{"formula": "Ba3Ge2O4Te3", "sg": "R3m, #160", "xc": "an independent-particle absorption spectrum (r2SCAN, shifted to HSE06's gap)", "589 nm birefringence": 0.191, "n at 589 nm": 2.36, "calculated absorption onset relative to the band gap [eV]": 0.55}
{"formula": "AgNbMoO6", "sg": "Ima2, #46", "xc": "an independent-particle absorption spectrum (r2SCAN, shifted to HSE06's gap)", "589 nm birefringence": 0.247, "n at 589 nm": 2.24, "calculated absorption onset relative to the band gap [eV]": 0.13}